Simulation summary

TbZn12 (I4/mmm, #139) / r²SCAN / volume 15 Å³ per atom
Mo13Ta2 (P-1, #2) / r²SCAN / volume 16 Å³ per atom
Mn2Au6Ga (P42/mnm) / r²SCAN / volume 17 Å³ per atom
PdPt2Sn3Y3 (P-62m, #189) / r²SCAN / volume 22 Å³ per atom
Cu2CrTi3(PO4)6 (P1) / r2SCAN+U / volume 12 Å³ per atom
Ag3Ba2Sn5 (P-4m2, #115) / r²SCAN / volume 29 Å³ per atom
BiCuMo2O8 (P1, #1) / r²SCAN / volume 13 Å³ per atom
NiCr5O9 (P-3) / r2SCAN+U / volume 10 Å³ per atom
Mg24Sc5 (I-43m, #217) / r²SCAN / volume 23 Å³ per atom
CaFeO5Sb (C2/c, #15) / r2SCAN+U / volume 13 Å³ per atom
Al3FeSc2 (R-3m, #166) / r²SCAN / volume 17 Å³ per atom
ScZn4Zr5 (P4/mmm, #123) / r²SCAN / volume 20 Å³ per atom